Relaxed structures from a DFT study of interstitial Li at the 90° Shockley partial in C (Fd-3m)

They can include metastable forms and reference structures, such as a clean host or a free molecule. Learned potentials proposed many of the starting structures, and made any amorphous part.

The defect in the dipole's cell (C576Li, net moment 1 μB), relaxed in r2SCAN:
577
Lattice="12.3639 -12.4029 0.0097 13.8274 12.4029 -0.0127 0 0 10.0687" pbc="T T T"
C 12.939 -10.568 0.013
C 14.347 -10.037 0.016
C 9.935 -8.514 0.007
C 14.285 -8.492 0.011
C 11.378 -7.986 0.009
C 15.706 -7.961 0.008
C 6.924 -6.473 0.013
C 11.349 -6.435 0.008
C 15.691 -6.435 0.007
C 8.4 -5.928 0.004
C 12.804 -5.923 0.008
C 12.82 -4.379 0.007
C 17.144 -4.412 0.006
C 5.403 -3.853 0.004
C 14.283 -3.874 0.005
C 18.59 -3.926 0.017
C 9.898 -3.843 0.005
C 18.62 -2.4 0.026
C 22.824 -2.413 0.001
C 9.959 -2.289 0.007
C 14.348 -2.332 0.003
C 2.364 -1.816 0.015
C 11.475 -1.79 0.006
C 2.202 -0.248 0.032
C 11.625 -0.244 0.016
C 0.716 0.264 0.015
C 4.984 0.315 0.046
C 13.108 0.259 0.002
C 13.245 1.806 0.004
C 22.439 1.79 0.003
C 4.838 1.892 0.007
C 8.997 1.93 0.018
C 19.19 2.214 0.018
C 14.73 2.312 -0.002
C 10.428 2.378 0.006
C 19.26 3.8 0.019
C 10.485 3.904 0.005
C 14.809 3.858 0.001
C 20.768 4.337 0.01
C 11.931 4.397 0.003
C 16.295 4.362 0.001
C 7.639 5.949 -0.002
C 11.954 5.929 0.003
C 16.316 5.919 0.001
C 9.079 6.44 0.012
C 13.4 6.441 0
C 17.789 6.438 0.003
C 9.075 7.951 0.025
C 13.383 7.983 -0.001
C 17.769 8.005 -0.002
C 10.5 8.468 -0.001
C 14.822 8.504 -0.002
C 14.76 10.051 -0.002
C 11.857 10.546 -0.009
C 20.064 -1.931 0.113
C 8.775 0.447 0.174
C 20.359 -0.445 0.389
C 7.274 0.457 0.842
C 21.904 -0.432 1.087
C 6.948 1.944 1.139
C 7.663 -3.818 1.234
C 7.674 -2.236 1.203
C 9.262 -1.741 1.249
C 18.027 -0.367 1.229
C 15.279 0.238 1.239
C 24.758 0.247 1.246
C 21.778 2.312 1.249
C 8.327 2.476 1.248
C 5.485 4.459 1.231
C 10.785 -10.583 1.266
C 12.198 -10.05 1.271
C 12.121 -8.501 1.27
C 16.43 -8.47 1.261
C 9.179 -7.998 1.269
C 13.553 -7.98 1.269
C 9.149 -6.438 1.265
C 13.53 -6.439 1.267
C 17.843 -6.438 1.255
C 19.285 -5.954 1.265
C 6.181 -5.948 1.269
C 10.614 -5.916 1.268
C 14.972 -5.926 1.266
C 19.289 -4.454 1.276
C 6.171 -4.354 1.259
C 10.624 -4.362 1.267
C 14.989 -4.395 1.265
C 20.719 -3.961 1.313
C 12.105 -3.858 1.267
C 16.435 -3.901 1.263
C 20.711 -2.462 1.35
C 16.486 -2.371 1.26
C 3.132 -2.324 1.275
C 12.169 -2.313 1.267
C 17.923 -1.901 1.267
C 22.112 -1.932 1.261
C 4.592 -1.764 1.283
C 13.656 -1.809 1.262
C 13.789 -0.265 1.255
C 4.44 -0.201 1.343
C 9.515 -0.191 1.311
C 2.898 0.291 1.304
C 10.97 0.282 1.283
C 19.584 1.619 1.301
C 11.098 1.832 1.269
C 15.43 1.783 1.253
C 2.721 1.855 1.269
C 12.56 2.329 1.265
C 16.945 2.273 1.252
C 4.107 2.403 1.259
C 17.019 3.831 1.258
C 21.55 3.824 1.258
C 12.633 3.872 1.262
C 8.347 3.962 1.258
C 18.522 4.332 1.27
C 9.784 4.428 1.262
C 14.098 4.379 1.26
C 9.799 5.94 1.268
C 14.123 5.925 1.259
C 18.532 5.917 1.262
C 11.236 6.443 1.262
C 15.585 6.439 1.259
C 11.224 7.97 1.261
C 15.566 7.993 1.258
C 12.65 8.494 1.257
C 17.022 8.524 1.258
C 12.594 10.034 1.252
C 14.007 10.566 1.254
C 13.865 12.137 1.254
C 19.419 0.13 1.416
Li 20.887 0.924 2.248
C 7.371 -0.16 2.316
C 6.209 2.47 2.435
C 12.942 -10.568 2.533
C 10.043 -10.068 2.544
C 14.348 -10.035 2.535
C 9.936 -8.513 2.531
C 14.285 -8.493 2.529
C 11.379 -7.986 2.53
C 15.706 -7.968 2.525
C 6.922 -6.476 2.524
C 11.35 -6.436 2.527
C 15.689 -6.443 2.524
C 8.398 -5.926 2.52
C 12.804 -5.923 2.526
C 17.124 -5.939 2.518
C 12.821 -4.38 2.525
C 17.134 -4.43 2.523
C 8.397 -4.342 2.511
C 18.572 -3.965 2.528
C 14.282 -3.875 2.523
C 5.434 -3.824 2.523
C 9.893 -3.836 2.526
C 18.581 -2.483 2.537
C 22.826 -2.399 2.526
C 9.943 -2.278 2.53
C 14.346 -2.334 2.521
C 5.392 -2.224 2.515
C 2.356 -1.819 2.529
C 11.468 -1.786 2.532
C 15.805 -1.841 2.518
C 7.021 -1.701 2.451
C 15.922 -0.291 2.507
C 24.066 -0.295 2.486
C 2.196 -0.248 2.539
C 11.618 -0.243 2.546
C 17.367 0.174 2.48
C 22.572 0.198 2.459
C 0.721 0.264 2.523
C 13.112 0.26 2.53
C 13.248 1.806 2.523
C 22.456 1.811 2.498
C 4.813 1.941 2.526
C 8.966 1.879 2.517
C 14.734 2.311 2.519
C 10.414 2.355 2.524
C 19.251 3.796 2.537
C 10.476 3.893 2.521
C 14.811 3.858 2.518
C 6.205 3.967 2.472
C 20.767 4.328 2.516
C 11.927 4.391 2.52
C 16.297 4.362 2.518
C 7.634 4.456 2.509
C 11.951 5.925 2.519
C 16.319 5.922 2.517
C 7.639 5.956 2.52
C 9.082 6.441 2.53
C 13.398 6.439 2.518
C 17.796 6.444 2.518
C 9.078 7.948 2.544
C 13.382 7.981 2.516
C 17.779 8.021 2.514
C 10.5 8.473 2.524
C 14.82 8.503 2.515
C 14.756 10.049 2.513
C 11.858 10.546 2.508
C 19.962 -1.944 2.648
C 8.822 0.317 2.553
C 17.6 1.736 2.555
C 19.149 2.215 2.562
C 5.033 0.444 2.698
C 19.603 -0.473 2.961
C 6.523 0.452 3.376
C 18.123 -0.457 3.617
C 21.963 -0.318 3.747
C 6.852 1.933 3.671
C 10.781 -10.584 3.794
C 12.197 -10.052 3.797
C 12.12 -8.503 3.79
C 16.428 -8.464 3.789
C 9.171 -8.007 3.787
C 13.553 -7.981 3.789
C 9.142 -6.443 3.782
C 13.529 -6.441 3.786
C 17.846 -6.438 3.775
C 6.181 -5.949 3.783
C 10.611 -5.921 3.784
C 14.971 -5.928 3.784
C 19.286 -5.948 3.788
C 6.171 -4.357 3.778
C 10.622 -4.365 3.783
C 14.988 -4.398 3.783
C 19.291 -4.445 3.797
C 20.725 -3.954 3.819
C 12.105 -3.86 3.783
C 16.433 -3.907 3.781
C 7.659 -3.818 3.769
C 16.48 -2.384 3.781
C 3.123 -2.333 3.781
C 12.172 -2.315 3.785
C 7.666 -2.232 3.751
C 17.912 -1.939 3.771
C 22.093 -1.892 3.779
C 4.56 -1.766 3.779
C 13.658 -1.809 3.781
C 9.223 -1.742 3.809
C 13.792 -0.264 3.784
C 4.291 -0.194 3.841
C 15.272 0.239 3.772
C 24.754 0.248 3.761
C 2.847 0.285 3.807
C 10.92 0.289 3.818
C 11.089 1.833 3.788
C 15.419 1.786 3.786
C 2.717 1.858 3.788
C 12.558 2.328 3.781
C 16.923 2.282 3.787
C 21.607 2.306 3.793
C 4.107 2.418 3.787
C 8.292 2.395 3.758
C 17.014 3.837 3.78
C 21.532 3.849 3.779
C 8.33 3.925 3.767
C 12.632 3.872 3.779
C 18.521 4.339 3.786
C 9.775 4.41 3.778
C 14.098 4.378 3.777
C 5.488 4.455 3.752
C 9.794 5.93 3.784
C 14.123 5.924 3.776
C 18.531 5.919 3.778
C 11.235 6.436 3.778
C 15.584 6.438 3.776
C 11.224 7.963 3.777
C 15.565 7.99 3.773
C 12.65 8.492 3.774
C 17.018 8.519 3.772
C 12.595 10.035 3.77
C 14.01 10.567 3.771
C 13.87 12.136 3.764
C 20.713 -2.448 3.852
C 9.368 -0.195 3.858
C 20.118 1.726 3.867
C 20.481 0.167 4.009
C 6.43 -0.179 4.83
C 9.919 -8.522 5.048
C 14.286 -8.492 5.048
C 11.371 -7.991 5.048
C 15.707 -7.96 5.044
C 6.921 -6.467 5.045
C 11.344 -6.439 5.044
C 15.692 -6.435 5.042
C 8.397 -5.929 5.037
C 12.802 -5.924 5.044
C 17.132 -5.929 5.036
C 8.401 -4.351 5.027
C 12.819 -4.38 5.043
C 17.146 -4.41 5.042
C 5.403 -3.853 5.037
C 14.284 -3.873 5.041
C 9.897 -3.844 5.04
C 22.826 -2.418 5.035
C 5.344 -2.296 5.028
C 9.958 -2.289 5.042
C 14.35 -2.331 5.04
C 11.474 -1.79 5.041
C 15.82 -1.836 5.033
C 6.798 -1.727 4.962
C 15.983 -0.293 5.003
C 24.094 -0.286 5.017
C 17.537 0.189 4.964
C 22.644 0.194 4.987
C 13.107 0.259 5.039
C 17.68 1.736 5.01
C 13.244 1.806 5.042
C 22.38 1.765 5.043
C 4.839 1.892 5.041
C 14.729 2.312 5.039
C 23.824 2.332 5.041
C 10.428 2.378 5.04
C 6.211 2.45 4.968
C 19.265 3.812 5.046
C 10.484 3.904 5.039
C 14.81 3.858 5.037
C 6.201 3.956 5.001
C 20.759 4.348 5.039
C 7.633 4.446 5.023
C 11.93 4.397 5.037
C 16.297 4.363 5.037
C 7.639 5.949 5.032
C 11.954 5.929 5.037
C 16.317 5.919 5.036
C 9.08 6.44 5.045
C 13.399 6.441 5.035
C 17.789 6.438 5.036
C 13.383 7.983 5.034
C 17.769 8.005 5.032
C 10.502 8.466 5.032
C 14.822 8.505 5.033
C 14.759 10.051 5.033
C 11.857 10.544 5.025
C 12.94 -10.568 5.055
C 14.348 -10.037 5.055
C 18.593 -3.925 5.053
C 18.627 -2.398 5.063
C 2.363 -1.817 5.051
C 2.202 -0.248 5.069
C 11.624 -0.245 5.052
C 0.716 0.264 5.053
C 4.984 0.315 5.081
C 8.997 1.93 5.052
C 19.25 2.23 5.068
C 9.075 7.949 5.058
C 20.072 -1.935 5.152
C 8.774 0.447 5.208
C 20.403 -0.458 5.453
C 7.274 0.457 5.877
C 21.899 -0.444 6.129
C 7.674 -2.235 6.238
C 6.948 1.944 6.173
C 10.758 -10.585 6.306
C 12.186 -10.051 6.308
C 12.116 -8.504 6.305
C 16.431 -8.469 6.296
C 9.153 -8.027 6.305
C 13.551 -7.981 6.304
C 9.132 -6.451 6.3
C 13.529 -6.439 6.302
C 17.844 -6.438 6.289
C 19.286 -5.955 6.3
C 6.181 -5.943 6.304
C 10.606 -5.926 6.302
C 14.974 -5.925 6.3
C 19.291 -4.455 6.311
C 6.171 -4.352 6.293
C 10.619 -4.366 6.301
C 14.992 -4.391 6.299
C 20.721 -3.966 6.349
C 12.102 -3.861 6.302
C 16.443 -3.894 6.298
C 7.663 -3.817 6.268
C 16.501 -2.357 6.296
C 3.132 -2.324 6.309
C 12.168 -2.314 6.302
C 17.951 -1.881 6.303
C 22.117 -1.941 6.297
C 4.592 -1.764 6.317
C 13.657 -1.809 6.297
C 9.262 -1.741 6.284
C 13.791 -0.265 6.29
C 18.091 -0.322 6.266
C 9.514 -0.19 6.346
C 15.287 0.239 6.274
C 24.745 0.246 6.285
C 2.898 0.291 6.339
C 10.969 0.282 6.317
C 11.097 1.833 6.303
C 15.437 1.782 6.288
C 2.723 1.855 6.304
C 21.542 2.222 6.307
C 12.557 2.33 6.299
C 16.969 2.273 6.289
C 4.108 2.403 6.294
C 8.327 2.476 6.283
C 17.027 3.833 6.293
C 21.496 3.817 6.296
C 12.632 3.873 6.297
C 8.347 3.961 6.292
C 18.527 4.335 6.307
C 9.784 4.428 6.297
C 14.098 4.38 6.295
C 5.485 4.459 6.265
C 9.799 5.939 6.302
C 14.123 5.925 6.294
C 18.533 5.919 6.297
C 11.236 6.443 6.297
C 15.585 6.44 6.293
C 11.224 7.969 6.296
C 15.566 7.993 6.292
C 12.649 8.494 6.292
C 17.022 8.524 6.292
C 12.592 10.035 6.287
C 14.005 10.567 6.29
C 13.859 12.138 6.29
C 20.718 -2.471 6.387
C 4.441 -0.201 6.378
C 19.898 1.696 6.37
C 19.546 0.158 6.504
C 7.371 -0.16 7.351
C 8.396 -4.342 7.545
C 5.392 -2.224 7.549
C 15.812 -1.836 7.55
C 7.021 -1.701 7.485
C 15.936 -0.287 7.535
C 24.041 -0.291 7.519
C 17.395 0.185 7.506
C 22.493 0.203 7.482
C 22.343 1.764 7.541
C 14.734 2.311 7.548
C 23.81 2.322 7.545
C 6.209 2.47 7.47
C 6.205 3.967 7.507
C 7.634 4.456 7.543
C 17.78 8.022 7.549
C 14.82 8.503 7.55
C 14.755 10.049 7.548
C 11.851 10.549 7.543
C 12.94 -10.567 7.563
C 14.348 -10.035 7.567
C 9.914 -8.527 7.561
C 14.285 -8.493 7.562
C 11.368 -7.994 7.561
C 15.707 -7.968 7.559
C 6.92 -6.469 7.562
C 11.343 -6.442 7.56
C 15.69 -6.442 7.558
C 8.394 -5.926 7.555
C 12.802 -5.926 7.559
C 17.126 -5.938 7.552
C 12.82 -4.381 7.559
C 17.137 -4.428 7.557
C 18.575 -3.962 7.562
C 14.284 -3.874 7.557
C 5.434 -3.823 7.558
C 9.891 -3.837 7.56
C 18.592 -2.477 7.571
C 22.825 -2.401 7.563
C 9.942 -2.279 7.564
C 14.349 -2.332 7.554
C 2.355 -1.819 7.563
C 11.468 -1.787 7.565
C 2.195 -0.248 7.572
C 11.617 -0.243 7.579
C 0.718 0.264 7.556
C 8.822 0.317 7.587
C 13.111 0.26 7.563
C 17.644 1.735 7.568
C 13.247 1.806 7.554
C 4.814 1.941 7.56
C 8.965 1.879 7.551
C 19.249 2.231 7.618
C 10.413 2.355 7.558
C 19.262 3.809 7.586
C 10.476 3.893 7.556
C 14.812 3.858 7.551
C 20.759 4.344 7.561
C 11.927 4.391 7.555
C 16.3 4.363 7.551
C 11.951 5.926 7.554
C 16.32 5.923 7.55
C 7.64 5.956 7.555
C 9.082 6.44 7.566
C 13.398 6.44 7.552
C 17.796 6.445 7.553
C 9.078 7.945 7.58
C 13.382 7.981 7.55
C 10.499 8.472 7.56
C 19.973 -1.943 7.682
C 5.034 0.444 7.732
C 19.645 -0.456 7.976
C 6.523 0.452 8.411
C 18.131 -0.452 8.646
C 6.852 1.933 8.705
C 10.772 -10.585 8.809
C 12.193 -10.053 8.815
C 12.118 -8.504 8.819
C 16.428 -8.464 8.822
C 9.168 -8.008 8.82
C 13.552 -7.982 8.819
C 9.141 -6.444 8.815
C 13.529 -6.441 8.818
C 17.846 -6.438 8.809
C 6.181 -5.947 8.821
C 10.61 -5.921 8.817
C 14.971 -5.928 8.816
C 19.286 -5.948 8.822
C 6.171 -4.356 8.814
C 10.622 -4.365 8.816
C 14.988 -4.398 8.816
C 19.291 -4.445 8.831
C 12.105 -3.86 8.817
C 16.434 -3.905 8.814
C 7.659 -3.818 8.804
C 16.483 -2.381 8.812
C 3.122 -2.333 8.815
C 12.172 -2.315 8.817
C 7.667 -2.232 8.786
C 17.916 -1.934 8.8
C 22.09 -1.887 8.816
C 4.56 -1.765 8.813
C 13.659 -1.809 8.813
C 9.223 -1.742 8.843
C 13.792 -0.263 8.814
C 21.946 -0.309 8.779
C 15.273 0.239 8.798
C 24.743 0.248 8.788
C 2.847 0.285 8.84
C 11.089 1.833 8.822
C 15.421 1.787 8.805
C 2.717 1.858 8.82
C 12.558 2.328 8.814
C 16.927 2.281 8.8
C 21.595 2.297 8.837
C 4.107 2.418 8.82
C 8.292 2.395 8.793
C 17.016 3.837 8.811
C 21.531 3.846 8.817
C 8.33 3.925 8.802
C 12.632 3.872 8.813
C 18.522 4.342 8.827
C 9.775 4.41 8.813
C 14.098 4.378 8.81
C 5.488 4.455 8.786
C 9.794 5.93 8.819
C 14.123 5.924 8.81
C 18.531 5.92 8.816
C 11.234 6.436 8.813
C 15.584 6.438 8.809
C 11.223 7.963 8.812
C 15.565 7.99 8.807
C 12.649 8.493 8.808
C 17.018 8.519 8.807
C 12.593 10.037 8.804
C 14.008 10.567 8.805
C 13.865 12.136 8.795
C 20.725 -3.954 8.854
C 20.713 -2.448 8.887
C 4.291 -0.194 8.875
C 9.368 -0.195 8.892
C 10.92 0.289 8.851
C 20.125 1.723 8.902
C 20.49 0.184 9.022
C 6.43 -0.179 9.865
C 6.798 -1.727 9.997
C 15.972 -0.296 10.03
C 24.094 -0.286 10.05
C 17.508 0.181 9.989
C 22.649 0.206 10.017
C 17.644 1.736 10.02
C 6.21 2.45 10.002
C 6.2 3.957 10.035
C 10.033 -10.067 10.062
C 17.131 -5.929 10.07
C 8.402 -4.351 10.061
C 5.344 -2.296 10.062
C 15.814 -1.84 10.064
C 7.633 4.446 10.058
